{"formula": "amorphous Ga-Zn oxide (Ga:Zn = 5:1)", "case": "O atom (bonded to 2 Ga and 1 Zn; 2.87 Å from the defect) at an O vacancy holding one H (charge -1; as H on metal; the missing O was bonded to 3 Ga; nearest metals Ga at 1.8 Å, Ga at 1.8 Å, Ga at 1.9 Å, Zn at 3.6 Å and Ga at 3.6 Å)", "xc": "r²SCAN", "remark": "such values missed their lab check; a learned potential made the glass; metals trap two of the electrons", "¹⁷O quadrupole coupling C_Q (eQV_zz/h) [MHz]": 5.20, "quadrupolar asymmetry parameter ηQ": 0.64}
{"formula": "fluorinated rutile GeO₂(110) slab with a terminal F density of 5.6 nm⁻² and a bridging F density of 5.6 nm⁻²", "case": "etch step *GeF + *O + HF(g) + HF(g) → *GeF-F + *O-H + HF(g) (HF splitting its H-F bond over GeF and O, with a second HF as the proton's relay), simulation cell of 1.07 nm²", "xc": "r2SCAN+rVV10", "remark": "other bonds change too; sensitive to the slab's thickness", "out-of-plane dipole change per cell at the transition state (relative to the surface before reaction, positive outwards) [e Å]": 0.20}
{"formula": "α-Al₂O₃", "sg": "R-3c, No. 167", "case": "pair made of a Zr atom occupying an Al lattice site and a Zr atom occupying an Al lattice site (Zr_Al–Zr_Al), charge -1, spin 1/2, about Ci symmetry, nucleus: O with 3 Al at 1.82 to 2.11 Å and 1 Zr at 2.15 Å, 2.15 Å from the atom with the most spin, mean of 2 alike", "xc": "r2SCAN on HSE06 geometries", "¹⁷O nuclear quadrupole coupling e²Qq/h [MHz]": 2.76, "site spin magnetisation (Voronoi-cell integration) [electrons]": 0.046}
{"formula": "TiN(001)/m-HfO₂(010)/TiN(001) stack", "case": "O atom (bonded to 3 Hf at 2.08 to 2.16 Å and 1 Ti at 2.23 Å; 2.9 Å from the defect's centre; 2.2 Å into the monoclinic HfO2(010) from the electrode's outer plane) at an O vacancy (2.2 Å into the monoclinic HfO2(010) from the electrode's outer plane) in a stack", "xc": "LAK ΔSCF on r2SCAN geometries", "remark": "atoms' shifts narrowly missed their lab check; one small model of the interface; the stack has a lower, rebuilt form", "ΔEB(O 1s) relative to the same atom in the defect-free system [eV]": -0.13}
{"formula": "V_Al near the interface of coherently strained Al₀.₂₅Ga₀.₇₅N on GaN(0001)", "case": "1.0 Å into Al₀.₂₅Ga₀.₇₅N from interface 2, the N-polarity (000-1) surface of GaN adjoining Al₀.₂₅Ga₀.₇₅N, 4 N first neighbours", "xc": "r²SCAN", "remark": "one site in one model; one charge is only metastable; the defect moves or rebonds away from this site; a broken-symmetry spin state; the same calculation in HSE06 missed its lab check", "thermodynamic charge transition level ε(+2/+1) referenced to the GaN valence band maximum [eV]": -0.05}
{"formula": "α-cristobalite SiO2(101) with 4.9 single silanols per nm²", "case": "reaction Ge-O-H* + SiCl4 → Ge-O-SiCl3* + HCl (next cycle's ligand exchange; following O-H* + GeCl4 → O-GeCl3* + HCl and then O-GeCl3* + H2O → O-GeCl2(OH)* + HCl and then O-GeCl2(OH)* + H2O → O-GeCl(OH)2* + HCl and then O-GeCl(OH)2* + H2O → O-Ge(OH)3* + HCl; the grafted Ge is bonded to one O of the surface), 1.63 nm² cell", "xc": "HSE06-D3(BJ)//r2SCAN+rVV10", "remark": "not checked against measurements", "energy change on reactant adsorption (adsorbed minus separated) [eV]": -0.50, "reaction energy from separated reactants to separated products [eV]": -0.48, "reaction energy from separated reactants to separated products at the most favorable site found [eV]": -0.59, "E(adsorbed products before desorption) − E(separated reactants) [eV]": -0.78, "E_des of the gas-phase product [eV]": 0.30}
{"formula": "amorphous In-Zn oxide (In:Zn = 1:3)", "case": "Zn atom (bonded to 4 O; 2.42 Å from the defect) at two interstitial H from a split H2 (charge 0; as one H on metal and a hydroxyl; the metals nearest to either H are Zn at 1.6 Å, Zn at 2.3 Å, Zn at 2.4 Å, Zn at 2.4 Å and Zn at 2.6 Å)", "xc": "HSE06 on r2SCAN geometries", "remark": "such values missed their lab check; a learned potential made the glass", "C_Q(⁶⁷Zn) [MHz]": 8.3}
{"formula": "sixfold-coordinated site on the α-AlF₃ (01-12) surface", "case": "reaction Al* + 3 F* + 2 CF3COOH(g) → Al vacancy + AlF(CF3COO)2(g) + 2 HF(g) at a top Al atom (originally bonded to 6 F), surface area of 1.92 nm² per cell", "xc": "rev-vdW-DF2//r2SCAN+rVV10", "remark": "r2SCAN+rVV10 missed its lab check on which materials etch", "overall reaction energy, normalized per atom removed [eV]": 4.86}
{"formula": "perovskite PbTiO₃:Zr (6 Zr_Ti per 8 f.u.)", "case": "single quasirandom supercell relaxed to zero stress, Cc, pseudocubic axes ordered a ≤ b ≤ c", "xc": "r2SCAN+rVV10", "remark": "this method missed its lab check; the cell is polar, so this may be a frozen ferroelectric's response", "frequency of the a-polarised soft phonon [cm-1]": 69, "b-axis soft-mode frequency [cm-1]": 69, "soft TO mode frequency for E ∥ c [cm-1]": 90, "relative contribution of the soft mode to the lattice dielectric constant along a": 0.24, "soft-mode fraction of the ionic dielectric constant along b": 0.24, "fraction of the c-axis ionic permittivity due to the soft mode": 0.11}
{"formula": "the gas-phase protolysis TaHCp2Cl2 + HCl → TaCp2Cl3 + H2", "xc": "ωB97X-D3(BJ)", "reaction entropy ΔSr (298 K, 1 bar) [J/(mol K)]": -35.6, "ΔZPVE from reactants to products [kJ mol⁻¹]": -9.7}
{"formula": "solid Mn(C5H5)(C3H2F2)(CO)2 (C3H2F2 has SMILES C=C=C(F)F)", "case": "molecular solid crystallizing in P-1, primitive cell containing 2 formula units", "xc": "r2SCAN+rVV10//rev-vdW-DF2", "remark": "the same calculation in rev-vdW-DF2 missed its lab check on differences between like compounds", "electronic sublimation energy (no vibrational corrections) [kJ mol⁻¹]": 101.3, "enthalpy of sublimation at 298 K [kJ mol⁻¹]": 96.3}
{"formula": "4H-SiC", "case": "pair made of a Mg atom occupying a Si lattice site and a C interstitial (Mg_Si–Cᵢ), 4H polytype, -2 charge state, Si site with 4 C neighbors at 1.88–1.89 Å and C site with 4 Si neighbors at 1.88–1.90 Å", "xc": "r²SCAN", "remark": "such values missed their lab check", "C 1s initial-state CLS (binding-energy scale, perfect-crystal reference) of one atom at a distance of 3.6 Å from the defect centre [eV]": -0.94, "C 1s initial-state CLS (binding-energy scale, perfect-crystal reference) of one atom at a distance of 3.9 Å from the defect centre [eV]": -0.49}
{"formula": "wurtzite AlN", "case": "pair made of a Ga atom occupying an Al lattice site and a Hf atom occupying an Al lattice site (Ga_Al–Hf_Al), charge +1, atom: Ga with 4 N at 1.93 to 1.97 Å, part of the defect", "xc": "r2SCAN ΔSCF", "remark": "such values missed their lab check, which had only other elements", "ΔEB(Ga 2p) relative to Ga_Al (q = 0) [eV]": 0.56, "initial-state component of the Ga 2p XPS chemical shift, referenced to gallium substituting for aluminum in the 0 charge state [eV]": 0.59, "final-state component of the Ga 2p CLS (vs. Ga_Al with q = 0) [eV]": -0.03}
{"formula": "gaseous nPrNH2", "case": "name: propylamine", "xc": "binary-encounter-Bethe (BEB) theory on G0W0 levels//ωB97X-D3(BJ)", "remark": "not checked against measurements", "σ_ion (total, electron impact, 70 eV) [Å²]": 11.6, "σ_ion (total, electron impact, 100 eV) [Å²]": 11.4, "σ_ion (total, electron impact, 200 eV) [Å²]": 9.00, "σ_ion (total, electron impact, 500 eV) [Å²]": 5.27, "σ_ion (total, electron impact, 1000 eV) [Å²]": 3.19}
{"formula": "reaction of Al(CH₃)₃ with CH₃CH₂OH to form Al(CH₃CH₂O)(CH₃)₂ and CH₄ in the gas phase", "xc": "transition-state theory with Eckart tunneling on PBE0-D3(BJ)//ωB97X-D3(BJ)", "remark": "the same calculation in ωB97M-V missed its lab check on rates; overstated, as the saddle lies below the reactants", "log₁₀ of the rate coefficient in cm³ molecule⁻¹ s⁻¹ at 100 °C in the high-pressure limit": -11.0, "log₁₀ of the rate coefficient in cm³ molecule⁻¹ s⁻¹ at 200 °C in the high-pressure limit": -11.8, "log₁₀ of the rate coefficient in cm³ molecule⁻¹ s⁻¹ at 300 °C in the high-pressure limit": -12.2, "log₁₀ of the rate coefficient in cm³ molecule⁻¹ s⁻¹ at 400 °C in the high-pressure limit": -12.5}
{"formula": "β-Si3N4(0001) with 6.0 NH2 and 6.0 NH per nm²", "case": "band of the antisymmetric Si-N stretch of NH bonded to two Si (2 modes per cell) at the reacting site before the step N-H* + HfBr4 → N-HfBr3* + HBr, 1.5 nm² cell", "xc": "r2SCAN+rVV10", "remark": "such values missed their lab check in r2SCAN+rVV10; less sure, as it couples to atoms that were held", "intensity-weighted average harmonic wavenumber [cm-1]": 948}